cubic ordered Hg0.75Zn0.25S [P-43m] / r²SCAN+rVV10 / atomic volume 23.9 Å³ per atom
monoclinic Cd2CuInSe4 (010) [Cm] / RPBE / E_surf 0.16 J/m2
rhombohedral As2BaO8Sr2 [R-3m] / hybrid DFT (HSE06) / calculated smallest direct gap 6.20 eV / calculated Eg^SOC 6.13 eV / density ρ 5.19 g/cc / energy above the convex hull of competing phases 11 meV per atom
hexagonal Hf2Mn3Ta (10-12) [P63/mmc] / r²SCAN+rVV10 / E_surf 2.60 J/m2
LaCuO3 [R-3c] / DFT (r2SCAN) / density ρ 7.24 g/cc / cohesive energy 5.54 eV/atom
Chevrel phase LiMo6Se8 (10-11) / the study of adsorption in HSE06+D4 (starting from r²SCAN's structures) / H adsorption energy (HSE06+D4) -0.08 eV / OH adsorption energy (HSE06+D4) 0.20 eV / ΔΔE_ads(H − OH) with the D4-corrected HSE06 hybrid functional -0.28 eV
hexagonal RbS2Sc [P63/mmc] / hybrid DFT (HSE06) / calculated band gap 2.84 eV
rhombohedral In3Te4 [R-3m] / r²SCAN+rVV10 / exfoliation energy 18.27 meV Å⁻²